BaPbLaPO$_{6}$ (space group No. 216) / RPBE (remark: doubtful: the cell and its end members may not have kept one structure) / mixing enthalpy with respect to Fm-3m Ba$_{2}$LaPO$_{6}$ and Fm-3m Pb$_{2}$LaPO$_{6}$ -2.238 meV per atom